| Crystal | System | Functional | Remark | Result |
|---|---|---|---|---|
| amorphous In-Ga-Zn oxide (In:Ga:Zn = 2:2:1) | 28 Ga atoms, defect-free, quenched sample 3 | r2SCAN | not checked against measurements; a learned potential made the glass | mean initial-state Ga 1s binding-energy shift (of the 18 bonded to 4 O, relative to the mean of all) -0.04 eV; mean initial-state Ga 1s binding-energy shift (of the 10 bonded to 5 O, relative to the mean of all) 0.07 eV |
| amorphous In-Ga-Zn-O (In:Ga:Zn = 3:1:1) | 14 Ga atoms, defect-free, quenched sample 2 | r2SCAN | not checked against measurements; a learned potential made the glass | mean initial-state Ga 1s binding-energy shift (of the 7 bonded to 4 O, relative to the mean of all) 0.03 eV; mean initial-state Ga 1s binding-energy shift (of the 7 bonded to 5 O, relative to the mean of all) -0.03 eV |
| amorphous In-Ga-Zn-O (In:Ga:Zn = 4:2:3) | 16 Ga atoms, defect-free, quenched sample 1 | r2SCAN | not checked against measurements; a learned potential made the glass | mean initial-state Ga 1s binding-energy shift (of the 9 bonded to 4 O, relative to the mean of all) -0.05 eV; mean initial-state Ga 1s binding-energy shift (of the 7 bonded to 5 O, relative to the mean of all) 0.06 eV |
| amorphous In-Ga-O with In:Ga = 1:2 | 48 Ga atoms, defect-free, quenched sample 1 | r2SCAN | not checked against measurements; a learned potential made the glass | mean initial-state Ga 1s binding-energy shift (of the 18 bonded to 4 O, relative to the mean of all) 0.12 eV; mean initial-state Ga 1s binding-energy shift (of the 27 bonded to 5 O, relative to the mean of all) -0.07 eV; mean initial-state Ga 1s binding-energy shift (of the 3 bonded to 6 O, relative to the mean of all) -0.07 eV |
| amorphous Ga-Zn-O with Ga:Zn = 1:5 | 12 Ga atoms, defect-free, quenched sample 1 | r2SCAN | not checked against measurements; a learned potential made the glass | mean initial-state Ga 1s binding-energy shift (of the 11 bonded to 4 O, relative to the mean of all) 0.01 eV |
| amorphous In-Ga-Zn-O (In:Ga:Zn = 2:1:2) | 14 Ga atoms, defect-free, quenched sample 3 | r2SCAN | not checked against measurements; a learned potential made the glass | mean initial-state Ga 1s binding-energy shift (of the 10 bonded to 4 O, relative to the mean of all) 0.02 eV; mean initial-state Ga 1s binding-energy shift (of the 4 bonded to 5 O, relative to the mean of all) -0.06 eV |
| amorphous In-Ga-Zn-O (In:Ga:Zn = 2:1:1) | 18 Ga atoms, defect-free, quenched sample 3 | r2SCAN | not checked against measurements; a learned potential made the glass | mean initial-state Ga 1s binding-energy shift (of the 12 bonded to 4 O, relative to the mean of all) 0.05 eV; mean initial-state Ga 1s binding-energy shift (of the 5 bonded to 5 O, relative to the mean of all) -0.11 eV |
| amorphous In-Ga-Zn-O (In:Ga:Zn = 1:2:1) | 36 Ga atoms, defect-free, quenched sample 4 | r2SCAN | not checked against measurements; a learned potential made the glass | mean initial-state Ga 1s binding-energy shift (of the 25 bonded to 4 O, relative to the mean of all) 0.02 eV; mean initial-state Ga 1s binding-energy shift (of the 11 bonded to 5 O, relative to the mean of all) -0.06 eV |